DFT results

| Crystal | Symmetry | Case | Functional | Calculated band gap [eV] | experimental value |
|---|---|---|---|---|---|
| Li2PbGeS4 | I-42m | -2.4% uniaxial strain along [001] | DD-r²SCANH | 3.53 | unstrained Li2PbGeS4 (tetragonal, I-42m): band gap 2.41 eV |